Simulation summary

Q: What does vdW-DF3-opt2 give for Ag2BeHfS4 (I-42m, tetragonal)?
A: The enthalpy of formation is -0.85 eV per atom.

Q: What does DFT-PBEsol give for Cu3GaSn4Sr2 (P-4m2, tetragonal)?
A: The enthalpy of formation is -0.38 eV per atom.

Q: What does DFT (LDA) give for CLa2Mg2Sb2 (I4/mmm, tetragonal)?
A: The enthalpy of formation is -0.68 eV per atom.

Task: estimate the MACE-MPA-0+D3(BJ) (machine-learned potential) result for MgO6Sc2Sn (P-3m1, trigonal).
Answer: enthalpy of formation -2.83 eV per atom